Simulation summary

formula, space group, system, functional, remark, result, observed
CdSb2, "Pna2_1, No. 33", -, phonons at Γ and the response to a field (r2SCAN+rVV10), -, ε_static as supplied to AMSET 13.4; effective polar optical phonon energy 13 meV, -
SnPd3Cs2Se6, "R-3m, No. 166", -, r2SCAN+rVV10, -, calculated density 5.78 g/cm3; signed distance to the hull of all other phases (positive above) -29 meV per atom; cohesive energy 3.66 eV per atom, -
Ti7La4Pb4O24, "P-3, No. 147", -, r2SCANh, without LO-TO splitting, top zone-centre optical mode 805 cm^-1, -
YZrN2, P63/mmc, -, r2SCAN+rVV10, -, formation energy per atom -2.0 eV per atom, -
RhSbO4, "I4_1md, No. 109", -, "r2SCAN, harmonic", -, "min ω_opt(Γ) (r2SCAN, < 0 if imaginary) 46 cm^-1; highest q = 0 phonon frequency from the analytic part of the r2SCAN dynamical matrix 774 cm^-1; min. cell-doubling phonon freq. (r2SCAN, imaginary as negative) 102 cm^-1; r2SCAN most negative phonon frequency (0 if no imaginary modes) 0 cm^-1; maximum phonon frequency (r2SCAN) 776 cm^-1; r²SCAN mean phonon frequency 409 cm^-1", -
InMg4, "I4/m, No. 87", -, DFT (r2SCAN), -, average volume per atom 22 Å^3/atom, -
MgGe2As2Se2, "R-3m, No. 166", -, r2SCAN+rVV10, -, K0 39 GPa, -
Hf7CeO16, "P-42m, No. 111", -, DFT (r2SCAN), -, average volume per atom 14 Å^3/atom, -
ordered Sn0.5Ge0.5S, "P2_1, No. 4", (10-2) surface, r2SCAN+rVV10, -, surface energy 0.4 J m⁻², -
AuSbTe, C2/c, -, r2SCAN+rVV10, -, average volume per atom 27 Å^3/atom, -
calcium pyrovanadate, "C2/m, No. 12", temperature: 300, Boltzmann equation in the hybrid HSE06, -, "average lattice thermal conductivity at 300 K (HSE06) 3.83 W/(m K); lattice contribution to the thermal conductivity at 300 K, minimized over direction (Boltzmann equation, HSE06 hybrid functional) 3.35 W/(m K); max-to-min anisotropy ratio of the phonon thermal conductivity at 300 K from HSE06 BTE calculations 1.32; average phonon broadening relative to mode frequency at 300 K from the BTE with the HSE06 hybrid functional 3.34 %; ratio of coherences' conductivity κC to total lattice thermal conductivity at 300 K (Boltzmann equation, HSE06) 10.62 %", -
Zn2AgBO4, "I-42m, No. 121", -, hybrid DFT (HSE06), -, calculated min. direct gap 3.06 eV; calculated Eg (with SOC) 2.05 eV; calculated density 6.22 g/cm3; signed distance to the hull of all other phases (positive above) 59 meV per atom, -
Y5Ge2O12, C2/m, -, DFT (r2SCAN), -, formation energy per atom -3.1 eV per atom, -
Ni4CoTa2, "C2/m, No. 12", start: r²SCAN, G0W0@r2SCAN, -, hot-electron lifetime at 2 eV (G0W0) 9.0 fs; electron inelastic mean free path λ at 2 eV in the G0W0 approximation 2.0 nm; τh at 2 eV (G₀W₀) 4.0 fs; hole IMFP at 2 eV (G0W0) 0.6 nm; electron inelastic mean free path λ at 5 eV in the G0W0 approximation 1.0 nm, -
Cr3Ga2O12, "R-3, No. 148", -, hybrid DFT (HSE06), -, calculated E_gap 3.6 eV, -
MoNaO2, "R-3m, No. 166", -, r2SCAN+U, -, K0 107 GPa, -
Hg3Rb2Se2S2, "Pbcn, No. 60", -, hybrid DFT (HSE06), -, calculated min. direct gap 2.40 eV, -
PtTe5, "P2_1/m, No. 11", -, r2SCAN+rVV10, -, calculated density 7.57 g/cm3; signed distance to the hull of all other phases (positive above) 101 meV per atom; cohesive energy 3.19 eV per atom; DOS(EF) 0.46 per eV per atom, -
TaNaO2, "P-6m2, No. 187", (10-11) surface, DFT (r2SCAN), may be polar, surface energy 1.7 J m⁻², -
InSb2Se4Cl, C2/m, -, "r2SCAN, of the electrons alone, at long wavelengths", -, linear birefringence 0.570; index of refraction (n) 3.271, -
CaGeAs2, "I-42d, No. 122", (101) surface, DFT (r2SCAN), perhaps lowered by a distortion, surface energy 0.6 J m⁻², -
arsenious sulfide, "P-3m1, No. 164", -, r2SCAN+rVV10, -, formation energy per atom -0.1 eV per atom, "As2S3 (α, orpiment, P21/c): formation enthalpy -85.8 kJ/mol (298.15 K)"
ZrLiCsS3, "Cmcm, No. 63", -, HSEsol, -, calculated E_gap 2.1 eV, -
RuV2Si, "P4_122, No. 91", spin-orbit: if heavy, anisotropic Eliashberg theory in r2SCAN, -, "anisotropic Eliashberg Tc (r2SCAN, with any spin-orbit correction) 1.9 K", -